DFT results

diamond cubic elemental silicon, aluminum at a substitutional site, 1.85% Al by r2SCAN meta-GGA → lattice parameter along the a axis 5.450 Å, ⟨dNN⟩ (dopant site, 4-fold coordination) 2.417 Å, per-atom volume change ΔV/V0 0.567 %
B3 aluminium phosphide(110), 11.6 Å film by HSE06@PBE → calculated Eg 1.95 eV; vs expt.: bulk AlP (F-43m): band gap = 2.45 eV (300 K)
graphite (carbon) [#194], 2D sheet, 2 layers by rev-vdW-DF2 → energy of cleavage 0.39 J/m2
ordered Ge0.5Si0.5CrTe3 [#146], 2D sheet, 2 layers by r2SCAN meta-GGA → E_vac − E_CBM 4.51 eV
AuYSe2 [#156] by DFT (PBE) → volume per atom 27.9 Å³/atom
wurtzite CdTe [P63mc], (10-10) surface, 16.2 Å film by PET-OMAD-S+D3(BJ) (machine-learned potential) → E_surf 0.44 J/m2
GeSi5N8 [I-4], neutral N vacancy (next to 3 Si), 28-atom cell by DFT (PBEsol) → average outward displacement of the defect's nearest neighbors -0.059 Å, greatest distance moved by any host atom 0.189 Å
ordered MoS0.5Se1.5 [#10], 2D sheet, 1 layer by HSE06@PBE (remark: doubtful) → E_vac − E_CBM 3.72 eV